When V_O near the a-Al2O3/a-InGa3Zn2O8 interface (d = 4.9 Å from interface 1 into a-InGa3Zn2O8, first shell 1 Ga / 1 In / 1 Zn) is calculated with r2SCAN (remark: one site in one model; one charge is only metastable; the glass itself may hold the carrier; a lower structure may be missing; the same calculation in HSE06 missed its lab check), the transition level above valence band of amorphous InGa3Zn2O8 (+2/+1) is 1.76 eV and the transition level above valence band of amorphous InGa3Zn2O8 (+2/0) is 1.79 eV. When H-decorated O vacancy near the interface of amorphous HfO2 on amorphous InGa3Zn2O8 (1.4 Å deep in a-InGa3Zn2O8, measured from interface 1) is calculated with r2SCAN (remark: one site in one model; one charge is only metastable; the passivant doesn't stay bonded at the defect; includes a wider rearrangement of the stack; its depth differs with its charge; the same calculation in HSE06 missed its lab check), the transition level above valence band of amorphous InGa3Zn2O8 (+3/+2) is 3.16 eV.